Computed values

| Compound | Case | Functional | Remark | Result |
|---|---|---|---|---|
| gaseous AlMe2(CH2Ph) | name: (benzyl)dimethylaluminium | PBE0-D3(BJ)//ωB97X-D3(BJ) | - | IP_vert 7.94 eV; adiabatic ionization potential 7.41 eV |
| gaseous Ge(OEt)2 | name: diethoxogermanium | B2GP-PLYP-D3(BJ)//ωB97X-D3(BJ) | not checked against measurements | IP_vert 9.55 eV; adiabatic ionization potential with rearrangement of the cation 8.59 eV; EA (adiabatic) 0.20 eV; anion VDE 0.76 eV |